Simulation summary

A carbon dopant on a nitrogen site (C_N) in Ga2NP (P-4m2) (1 in 8) was studied in MS2 (remark: doubtful: it includes the strain energy of another functional's geometry), where its substitutional energy equals 2.15 eV. Within PET-MAD-S 1.6 (machine-learned potential), a germanium dopant on an aluminum site (Ge_Al) in GaAlO3 (R3c) (1 in 8) is found to have a substitutional energy of 4.84 eV. Within DFT-LDA, W substituting for Hf in Ta2Hf2CN3 (P-6m2) (1 in 8) (remark: doubtful: it includes the strain energy of another functional's geometry) is found to have a substitutional energy of 3.49 eV. Within PBE+D3(BJ), a phosphorus dopant on a sulfur site (P_S) in BiSbSTe2 (R3m) (1 in 7) is found to have a substitutional energy of 1.54 eV. A sulfur dopant on a bromine site (S_Br) in YBi2O4Br (P4/mmm) (1 in 4) was studied in r²SCAN, where its substitutional energy equals 2.70 eV. A boron dopant on a carbon site (B_C) in Si2CGe (R3m) (1 in 7) was studied in TPSS (remark: doubtful: it includes the strain energy of another functional's geometry), where its substitutional energy equals -1.24 eV. Within r2SCAN+rVV10, an iron dopant on a ruthenium site (Fe_Ru) (next to 8 Al and 2 Co) in Ru2CoCuAl8 (P4/mmm) (1 in 8) is found to have a substitutional energy of 1.11 eV. Within PET-OMAD-S (machine-learned potential), an antimony dopant on a germanium site (Sb_Ge) (site 2 of 2) in GeSi5 (P3m1) (1 in 6) is found to have a substitutional energy of 0.85 eV. Within GGA-PBEsol, a tellurium dopant on a chlorine site (Te_Cl) in nantokite (copper(I) chloride) (1 in 16) (remark: doubtful: it includes the strain energy of another functional's geometry) is found to have a substitutional energy of 1.72 eV. Within GGA-PBEsol, Sn substituting for Sb in Al2PSb (R3m) (1 in 7) is found to have a substitutional energy of 0.98 eV. Zn substituting for Co in orthorhombic CoTe2 (Pnnm) (1 in 8) was studied in MACE-MPA-0 (machine-learned potential), where its substitutional energy equals 0.77 eV. An yttrium dopant on a zirconium site (Y_Zr) (site 2 of 2) in HfZr3O8 (Pmm2) (1 in 12) was studied in r²SCAN (remark: doubtful: it includes the strain energy of another functional's geometry), where its substitutional energy equals 2.57 eV. A zirconium dopant on a titanium site (Zr_Ti) in ordered inverse spinel zinc orthotitanate (1 in 4) was studied in DFT-LDA (remark: doubtful: it includes the strain energy of another functional's geometry), where its substitutional energy equals -0.45 eV. An arsenic dopant on an antimony site (As_Sb) (next to 2 Ga and 2 In) in InGaSb2 (P1) (1 in 18) was studied in r²SCAN (remark: doubtful: it includes the strain energy of another functional's geometry), where its substitutional energy equals -0.23 eV. Cl substituting for Te in Li5GaN2Te (P4/mmm) (1 in 4) was studied in PBE+D3 (remark: doubtful: it includes the strain energy of another functional's geometry), where its substitutional energy equals -1.58 eV. Within GGA-PBE, a phosphorus dopant on a germanium site (P_Ge) (site 1 of 3) in SnGe (P3m1) (1 in 12) (remark: doubtful: it includes the strain energy of another functional's geometry) is found to have a substitutional energy of 0.21 eV.